Within RPBE against the same mixture relaxed again, pyrochlore cadmium niobate (compare: mixture) is found to have a RPBE energy relative to the mixture of competing phases of 11 meV atom⁻¹. Within r²SCAN+rVV10, In2SnTe4 (I-4, No. 82) is found to have a ΔE_f of -0.29 eV/atom. RbYS4 (P4/nbm, No. 125) was studied in the study of doping limits (r²SCAN+rVV10, against HSE06's band edges), where its E_CBM − E_pin for n-type doping equals 1.31 eV, its p-type Fermi level limit above E_v equals -1.40 eV and its min(n-type doping limit below CBM, p-type doping limit above VBM) equals -1.40 eV. Within r²SCAN+rVV10, Mg3In2Se6(10-10) surface (R3, No. 146) is found to have a surface energy per unit area of 0.58 J/m². Within DFT-r2SCAN, the (110) surface of Ni2AuAl (P4/mmm) (remark: on (110), with the saddle 0.11 eV below the gas) is found to have an activation barrier E_a for dissociative adsorption of H2O(g) calculated with the r2SCAN functional of 0.00 eV. TiS3 (titanium trisulphide) (P2_1/m, No. 11) (scheme: MBD-FI, parts: layers) was studied in HSE06+TS (on r²SCAN+rVV10's structures), where its E_exf (HSE06+TS) equals 28.4 meV/Å². Ga2GeTe(211) surface (I-42d, No. 122) was studied in DFT-r2SCAN, where its surface energy per unit area equals 0.64 J/m². La6AlSi2 (Immm, No. 71) was studied in DFT-r2SCAN, where its average volume per atom equals 30.7 Å³ per atom.